[r2SCAN+U] RbCrHfF7 (Cm): mean atomic volume = 15 Å^3/atom
[r2SCAN+rVV10] Cu2TaPN4 (Pc): density ρ = 7.48 g/cc, ΔE vs. competing phases = 92 meV atom⁻¹, atomization energy per atom = 5.43 eV atom⁻¹
[r2SCAN+rVV10] K2PdSe2 (Immm): formation energy per atom = -1.1 eV atom⁻¹
[HSE] Li3CuS2 (Pn-3m): theoretical direct band gap = 2.71 eV
[G₀W₀@r2SCAN] K2MgSc2S5 (R3m), start: r²SCAN: smallest direct quasiparticle gap from G0W0 on top of r2SCAN = 3.64 eV, ΔE_g (direct minus fundamental, G0W0 from r²SCAN) = 0.68 eV
[r²SCAN] Li3SbO4 (I4/mmm): shear modulus = 91 GPa, tensile modulus = 208 GPa
[HSE] KLi2PS4 (I-42m): mean atomic volume = 22 Å^3/atom
[r²SCAN] Sr2AlOsO6 (Fm-3m): theoretical band-gap energy = 0.6 eV
[r²SCAN] BaCaThO4 (Cmc21): density ρ = 6.55 g/cc, ΔE vs. competing phases = 99 meV atom⁻¹, atomization energy per atom = 6.48 eV atom⁻¹
[r²SCAN] U5ON3 (P3m1): net magnetization = 0.3 Bohr magnetons per atom
[r²SCAN] Na2MnOsO6 (P21/c): mean atomic volume = 10 Å^3/atom
[r2SCAN+rVV10] Re2Te3S (P-1): net magnetization = 0.0 Bohr magnetons per atom
[r2SCAN+rVV10] Cs2SiSb2 (Ibam): mean atomic volume = 42 Å^3/atom
[r2SCAN+U] ludwigite-type Ni2FeO2(BO3): net magnetization = 0.3 Bohr magnetons per atom
[derived from G₀W₀@HSE06] rocksalt BaS, start: HSE06: one-shot GW bandgap correction ΔE_g on top of HSE06 = 0.97 eV
[r²SCAN] Ta2FeCAs (Cmcm): mean atomic volume = 14 Å^3/atom
[r²SCAN] KSi2As2 (C2/m): formation energy per atom = -0.4 eV atom⁻¹
[HSE] KMgBr3 (R3m): theoretical direct band gap = 4.75 eV, density ρ = 2.95 g/cc
[r²SCAN] Fe3O4 (I41md): largest atom-resolved magnetic moment = 3.56 Bohr magnetons, saturation magnetic polarisation J_s = 0.64 T, unsigned degree of spin polarisation at E_F = 100 %, energy of the lowest non-ferromagnetic order relative to the ferromagnetic state = -244 meV per magnetic atom; vs experiment: Fe3O4 (Fd-3m): ordered moment 3.82 μB (single crystal, for Fe, 298 K, A (tetrahedral) site, 1.2% Ti, room temperature uncertain); Fe3O4 (spinel, Fd-3m): saturation magnetisation 0.599 T (300 K)
[r²SCAN] BaThO3 (Cmcm): net magnetization = 0.0 Bohr magnetons per atom
[r2SCAN+D3] Na2(OH)2·H2O (Amm2): mean atomic volume = 9 Å^3/atom
[r2SCAN+U] SrLa3ZnNiO8 (Cm): mean atomic volume = 13 Å^3/atom
[r²SCAN] Na2Mn5F12 (P1): density ρ = 3.49 g/cc, atomization energy per atom = 4.39 eV atom⁻¹
[GGA-PBE] CeHg2 (P6/mmm): density ρ = 11.77 g/cc, ΔE vs. competing phases = -67 meV atom⁻¹, atomization energy per atom = 1.96 eV atom⁻¹, DOS(E_F) = 1.85 per eV per atom
[HSE] Mn3WO6 (R3): theoretical band-gap energy = 2.8 eV
[PBEsol+DMFT at 600 K, paramagnetic] Mn5O8 (C2/m), double counting: following, kelvin: 600: paramagnetic DMFT band gap = 2.4 eV, largest long-lived local moment along one axis in paramagnetic DMFT = 4.8 Bohr magnetons, largest equal-time local moment ⟨m_z²⟩^(1/2) from dynamical mean-field theory (DMFT) = 4.83 Bohr magnetons
[GGA-PBE] LiIr(0001) (P-6m2): E_vac − E_F = 2.1 eV
[r2SCAN+U] AuVF7 (P1): net magnetization = 0.0 Bohr magnetons per atom
[r²SCAN] Mn3Ni8ZnAl4 (P4/mmm): mean atomic volume = 12 Å^3/atom
[GGA-PBE] Ta4ReRu3 (Im-3m): density ρ = 15.66 g/cc, ΔE vs. competing phases = 17 meV atom⁻¹, atomization energy per atom = 7.90 eV atom⁻¹, DOS(E_F) = 1.17 per eV per atom
[r²SCAN] CuScS2 (P3m1): mean atomic volume = 18 Å^3/atom
[vdW-DF3-opt2] Hg2HfI5Cl (P1): mean atomic volume = 38 Å^3/atom